When a surface Al atom (bonded to 5 O, and to O of the adsorbate; 1.9 Å below the adsorbate-free surface's top heavy atom) beside intact adsorbed HCOOH on amorphous Al2O3 with 7.2 OH per nm² (coverage 0.90 per nm²) is calculated with PBEsol ΔSCF on r2SCAN+rVV10 geometries (remark: one small patch, and a learned potential made the glass; the surface is metastable, as it has a lower form; its calibration, in a metal, may not carry over; at best metastable, as a reacted form is lower), the Al 2p3/2 XPS binding energy referred to the vacuum level of the surface before adsorption and calibrated to a single measured peak is 79.80 eV.